Computed values

Formula & Functional & Remark & Substitutional Mn energy relative to the most stable Mn site there [eV] & Excess energy of the Mn_Cu–V_Cu defect complex over the most favorable Mn state there [eV] \\
\hline
Mn diffusion along the Σ3 (111)[1-10] symmetric tilt grain boundary in fcc Cu & GGA-PBEsol & the same calculation in r2SCAN missed its lab check & 0.00 & 1.27 \\